First-principles data

compound  space group  case  functional  remark  result
AuH<sub>4</sub>CoO<sub>4</sub>  P-1  -  rVV10  -  formation energy -0.83 eV per atom
GeAsSe  -  neutral arsenic vacancy defect (Vac<sub>As</sub>) in a sheet, periodic cell with 24 atoms  PBE+D3(BJ)  doubtful  work function 4.46 eV
Mg2CdZnS3O  Pm  -  DFT (PBEsol)  doubtful  static dielectric constant 8.6
Co<sub>5</sub>Fe  Cm  ruthenium on the cobalt site (Ru<sub>Co</sub>) (site 6 of 10), 5% Ru doping  DFT (PBEsol)  -  lattice constant a 12.82 Å; lattice constant b 2.471 Å; lattice constant c 9.096 Å; mean distance from the doped site to its 12 nearest neighbours 2.477 Å